## ScHfSn in P63/mmc, (21-30) surface
r2SCAN results
vacuum work function: 3.7 eV

## Fe8Co3 in C2/m, (112) surface
r2SCAN results
vacuum work function: 4.9 eV

## PdIn3Sn4 in I4/mmm, (100) surface
r2SCAN+rVV10 results
vacuum work function: 4.1 eV

## BIrPt in Fdd2, (100) face
r2SCAN results
vacuum work function: 5.3 eV